Simulation summary

Ti at the Σ3 (111)[1-10] symmetric tilt grain boundary in bcc W (one solute atom per 0.70 nm²) was studied in DFT-PBEsol (remark: the same calculation in r2SCAN missed its lab check), where its segregation energy at the most stable site, relative to a substitutional site in bulk W (negative = favorable segregation) equals 0.21 eV.